- SiBrCl2* → SiCl2* + Br* step on ZrSi2(021) with Si termination and axes c < a < b: rev-vdW-DF2 breaking Si-Br bond distance at the TS 2.88 Å, imaginary frequency of the transition state (magnitude, rigid slab) 25 1/cm, net adsorbate charge at the transition state from Bader analysis -0.82 e, zero-point energy contribution to the forward activation barrier -0.02 eV